Simulation summary

4H-ZnS (space group P63mc)
functional: r2SCAN
ratio of bulk to shear moduli (K/G): 2.20
longitudinal sound velocity: 5.52 km s⁻¹
transverse speed of sound: 2.93 km s⁻¹
Debye-averaged speed of sound: 3.28 km s⁻¹
θ<sub>Debye</sub>: 362 K
minimum phonon thermal conductivity: 0.87 W m-1 K-1
experimental value: ZnS (phase not stated): Debye temperature 339 K; ZnS (sphalerite, F-43m): longitudinal speed of sound 5.36 km/s, transverse speed of sound 2.56 km/s

O<sub>19</sub>Ta<sub>6</sub>Th<sub>2</sub> (space group P6<sub>3</sub>/mcm, hexagonal)
functional: r2SCAN
m<sub>e</sub>* (∥ ab): 2.6 m0
electron m* (∥ c): 1.7 m0

FrNa<sub>2</sub>Se<sub>4</sub>Ta (space group I-42m, tetragonal)
functional: r2SCAN+rVV10
5d-projected electron count per Ta site in the occupied bands: 3.6
4p-projected electron count per Se site in the occupied bands: 4.8
VBM-referenced center of mass of the occupied Se 4p partial DOS: -1.33 eV

Ag<sub>2</sub>Cl<sub>6</sub>CuPd (space group P1, triclinic)
functional: r2SCAN+rVV10
ΔE<sub>hull</sub>: 44 meV/atom
cohesive energy (E<sub>coh</sub>): 2.96 eV atom⁻¹
ρ: 4.45 g/cm³

Ge<sub>2</sub>MnTi (space group Pbam, orthorhombic)
functional: r2SCAN
average volume per atom: 15 A^3/atom

Mg3Pd2Au3 (space group Pmmm)
functional: r2SCAN
shear modulus: 39.6 GPa
E-modulus: 107 GPa
Poisson's coefficient ν: 0.35
ρ: 11.1 g/cm³
K: 116 GPa
universal elastic anisotropy index: 1.0

Tl4Sm3DyS8 (space group R-3m)
functional: r2SCAN+rVV10
remark: 4f levels left out
ΔE<sub>hull</sub>: 2 meV/atom
ρ: 6.60 g/cm³
heat of formation with spin-orbit effects included: -1.678 eV atom⁻¹

Sn2AsSe (space group R-3m), 119Sn Mössbauer spectrum
functional: r2SCAN+rVV10
Sn IS vs. CaSnO<sub>3</sub> or SnO<sub>2</sub>: 3.01 mm/s
quadrupole splitting (QS) at the Sn site: -0.13 mm/s
principal component of the electric field gradient at the tin site: 1.55 ×10²¹ V/m²
Sn quadrupolar asymmetry parameter η<sub>Q</sub>: 0.00

Al<sub>4</sub>InS<sub>7</sub> (space group Pmn2<sub>1</sub>, orthorhombic)
functional: r2SCAN
electron DOS effective mass: 12 m0
conduction band effective density of states N<sub>c</sub> at 300 K: 1e+21 cm^-3
energy difference from the first conduction band to the next with the same spin: 0.00 eV
hole eff. mass: 12 m0
valence band DOS mass: 11 m0
effective density of states at the valence band edge at 300 K: 8.7e+20 cm^-3

KZnPuCl6 (space group P-31c)
functional: r2SCAN+rVV10
ΔE<sub>hull</sub>: 67 meV/atom
cohesive energy (E<sub>coh</sub>): 3.63 eV atom⁻¹
ρ: 3.61 g/cm³
heat of formation with spin-orbit effects included: -2.047 eV atom⁻¹

ScCr2S4 (space group Imma)
functional: r2SCAN
theoretical bandgap: 0.0 eV

AuC<sub>2</sub>Zr<sub>3</sub> (space group P6<sub>3</sub>/mmc, hexagonal)
functional: r2SCAN
absorption cross section per unit volume of a small sphere in water from 400 to 700 nm: 15 μm²/μm³
absorption cross section per unit volume of a small sphere in water from 700 to 1350 nm: 6.0 μm²/μm³

AuPdScSn (space group F-43m, cubic)
functional: r2SCAN
average volume per atom: 18 A^3/atom

Cu<sub>4</sub>La<sub>5</sub>Zn (space group P4/mmm, tetragonal)
functional: r2SCAN
ΔE<sub>f</sub>: -0.1 eV atom⁻¹

MgNb<sub>2</sub>O<sub>6</sub> (space group C2/m, monoclinic)
functional: r2SCAN
electron DOS effective mass: 6.5 m0
conduction band effective density of states N<sub>c</sub> at 300 K: 4.2e+20 cm^-3
ΔE to next CB: 0.23 eV
hole eff. mass: 2.8 m0
valence band DOS mass: 7.6 m0
effective density of states at the valence band edge at 300 K: 5.3e+20 cm^-3

YbAg2Si2 (space group I4/mmm)
functional: r2SCAN
principal component of the electric field gradient at the silver site: -2.51 ×10²¹ V/m²
Ag quadrupolar asymmetry parameter η<sub>Q</sub>: 0.00
principal component of the electric field gradient at the silicon site: -0.07 ×10²¹ V/m²
Si quadrupolar asymmetry parameter η<sub>Q</sub>: 0.00

HfIr<sub>2</sub>Sc<sub>2</sub> (space group P-3m1, trigonal)
functional: r2SCAN
⟨q<sub>Bader</sub>⟩(Sc): 1.55 e
⟨q<sub>Bader</sub>⟩(Hf): 1.61 e
⟨q<sub>Bader</sub>⟩(Ir): -2.36 e

BiO<sub>6</sub>RuY (space group P-31c, trigonal)
functional: r2SCAN
⟨q<sub>Bader</sub>⟩(Y): 2.25 e
⟨q<sub>Bader</sub>⟩(Bi): 2.18 e
⟨q<sub>Bader</sub>⟩(Ru): 2.16 e
⟨q<sub>Bader</sub>⟩(O): -1.10 e

Al<sub>2</sub>Cu<sub>4</sub>MgZn (space group P4/mmm, tetragonal)
functional: r2SCAN
reflectance at a wavelength of 450 nm: 66 %
reflectance at a wavelength of 550 nm: 62 %
reflectance at a wavelength of 633 nm: 59 %
reflectance at a wavelength of 650 nm: 58 %

C<sub>16</sub>H<sub>20</sub>N<sub>2</sub>O<sub>2</sub> (space group P2<sub>1</sub>, monoclinic)
functional: r2SCAN+rVV10
ΔE<sub>f</sub>: -0.2 eV atom⁻¹

BiO<sub>6</sub>Pb<sub>2</sub>Ta (space group R-3, rhombohedral)
functional: r2SCAN
closest Ta–O contact distance: 2.00 Å
closest Bi–O contact distance: 2.37 Å
closest Pb–O contact distance: 2.57 Å

Rh<sub>3</sub>Y<sub>4</sub>Zn (space group P4/mmm, tetragonal)
functional: r2SCAN
ΔE<sub>f</sub>: -0.7 eV atom⁻¹

Ba<sub>2</sub>S<sub>6</sub>ThTi (space group C2/m, monoclinic)
functional: r2SCAN+rVV10
closest Ti–S contact distance: 2.43 Å
closest Th–S contact distance: 2.72 Å
closest Ba–S contact distance: 3.15 Å

AlNi<sub>12</sub>Sb<sub>3</sub> (space group P4/mmm, tetragonal)
functional: r2SCAN
reflectance at a wavelength of 450 nm: 50 %
reflectance at a wavelength of 550 nm: 61 %
reflectance at a wavelength of 633 nm: 67 %
reflectance at a wavelength of 650 nm: 68 %

Ti2Ge (space group Pnma)
functional: r2SCAN
Ti-3d N(E<sub>F</sub>) per eV per Ti atom: 0.83
Ge-4s N(E<sub>F</sub>) per eV per Ge atom: 0.008
Ge-4p N(E<sub>F</sub>) per eV per Ge atom: 0.11

CsNO<sub>3</sub> (space group Pmmn, orthorhombic)
functional: r2SCAN
principal component of the electric field gradient at the cesium site: -4.84 ×10²¹ V/m²
Cs quadrupolar asymmetry parameter η<sub>Q</sub>: 0.76
Cs quadrupolar coupling constant C<sub>Q</sub> (absolute value): 0.402 MHz
Cs NQR frequency ν<sub>NQR</sub> (highest line): 0.081 MHz
principal component of the electric field gradient at the nitrogen site: -0.21 ×10²¹ V/m²
N quadrupolar asymmetry parameter η<sub>Q</sub>: 0.05

Cs<sub>2</sub>S<sub>2</sub>SeSn (space group C2/m, monoclinic)
functional: HSE06
theoretical bandgap: 3.1 eV

Ag<sub>3</sub>InO<sub>8</sub>P<sub>2</sub> (space group C2/m, monoclinic)
functional: HSE06
theoretical bandgap: 3.0 eV

kyawthuite (BiO<sub>4</sub>Sb) (space group C2/c, monoclinic)
functional: r2SCAN
Sb quadrupolar coupling constant C<sub>Q</sub> (absolute value): 103 MHz
Sb NQR frequency ν<sub>NQR</sub> (highest line): 28.9 MHz

Cu<sub>6</sub>LaPd<sub>6</sub> (space group Immm, orthorhombic)
functional: r2SCAN
average volume of lanthanum atoms by Bader partitioning: 18.9 Å³
average volume of palladium atoms by Bader partitioning: 16.8 Å³
average volume of copper atoms by Bader partitioning: 11.7 Å³

Pd<sub>3</sub>Sb<sub>4</sub>Sr<sub>2</sub>Ti (space group P-4m2, tetragonal)
functional: r2SCAN
density of states at the Fermi energy: 0.29 per eV per atom

Hf<sub>3</sub>Pd<sub>2</sub>Zr (space group P4mm, tetragonal)
functional: r2SCAN
5d-projected electron count per Hf site in the occupied bands: 3.0
occupied Hf 5d band centre relative to E<sub>F</sub>: -1.87 eV
4d-projected electron count per Zr site in the occupied bands: 3.1
occupied Zr 4d band centre relative to E<sub>F</sub>: -1.69 eV
4d-projected electron count per Pd site in the occupied bands: 9.2
occupied Pd 4d band centre relative to E<sub>F</sub>: -3.90 eV